cubic AlN in F-43m, Mo_Al defect, 1 in 16 by MACE-MPA-0 (machine-learned potential) → ΔE_sub 4.5 eV
weissbergite (TlSbS2) in P-1 by HSE06 → computed smallest direct gap 2.233 eV [expt.: smallest direct gap 1.69 eV (300 K, reflectivity)]
rhombohedral InGaSSe2 in R3m by PET-OMat-S+D3(BJ) (machine-learned potential) → enthalpy of formation -0.6 eV atom⁻¹
Ag4CuIn in P4/mmm by HISS → computed electronic band gap 0.0 eV